We ran DFT-PBE on CdZn3SeS2Te (Pmm2) and found that its ΔH_mix relative to CdZn₃Se₃Te (Pmm2) and CdZn₃S₃Te (Pmm2) is 5.940 meV/atom.